Calculated properties

Task: estimate the DFT (PBEsol) result for aluminum antimonide (AlSb) in R-3m (pressurized to 2 GPa).
Answer: DOS near EF (about ±0.2 eV) 0.515 states/eV per atom, ⟨vF⟩ 13.75 10⁵ m/s, elastic stiffness c11 90.01 GPa, elastic stiffness c12 76.38 GPa, elastic stiffness c13 56.79 GPa and elastic stiffness c33 87.39 GPa

Task: estimate the PBE+D3(BJ) result for SnTaSe4 in P-3m1 (in the unit cell of VSnSe4).
Answer: DOS near EF (about ±0.2 eV) 0.328 states/eV per atom

Q: What does DFT (PBEsol) give for VTiHfN3 in I4mm?
A: The DOS near EF (about ±0.2 eV) is 0.517 states/eV per atom.

Task: estimate the DFT (PBE) result for FeNiB in Ima2 (+1.2% biaxial strain in the (001) plane).
Answer: DOS near EF (about ±0.2 eV) 0.724 states/eV per atom, spin polarization around the Fermi energy -47.92 %, highest spin magnetic moment among all atomic sites 2.156 μ_B, strain energy 2.357 meV per atom and ⟨σ∥⟩ (tension positive) 4.003 GPa

Q: What does DFT-LDA give for Ni6FeMn in P4/mmm?
A: The DOS near EF (about ±0.2 eV) is 0.860 states/eV per atom, the spin polarization around the Fermi energy is -26.87 % and the highest spin magnetic moment among all atomic sites is 3.121 μ_B.

Q: What does DFT-LDA give for InGaSbAs in R3m?
A: The DOS near EF (about ±0.2 eV) is 0.103 states/eV per atom.

Task: estimate the PBE+D3(BJ) result for B4N3Sb in Imm2.
Answer: DOS near EF (about ±0.2 eV) 0.296 states/eV per atom

Q: What does DFT (r2SCAN) give for NiCu2Zn in P4/mmm (+2% biaxial strain in the (001) plane, other dimensions held)?
A: The DOS near EF (about ±0.2 eV) is 0.278 states/eV per atom, the ⟨vF⟩ is 6.559 10⁵ m/s, the strain energy is 9.846 meV per atom and the ⟨σ∥⟩ (tension positive) is 6.494 GPa.